Simulation summary

Formula, Case, Theory, Remark, Result
protonolysis reaction RhCl3(g) + CH3CH2OH(g) → Rh(CH3CH2O)Cl2(g) + HCl(g), -, ωB97X-D3(BJ), a ground state's spin is unsure, reaction entropy at 298 K and 1 bar -17.9 J/(mol K); zero-point contribution to the reaction enthalpy -9.7 kJ/mol
oxygen vacancy (V_O) close to the interface between amorphous ZrO2 and amorphous Al2O3, "5.2 Å into the amorphous Al2O3 from interface 1, total charge 0, reaction: the O vacancy + H2 → 2 H on its cations", r2SCAN + transition-state theory with a kT/h prefactor, one path at one site in one model; not checked against measurements, log10 of the zero-point-corrected forward rate per second (at 125 °C) 7.3; log10 of the zero-point-corrected forward rate per second (at 400 °C) 9.8; log10 of the zero-point-corrected reverse rate per second (at 125 °C) -12.4; log10 of the zero-point-corrected reverse rate per second (at 400 °C) -1.8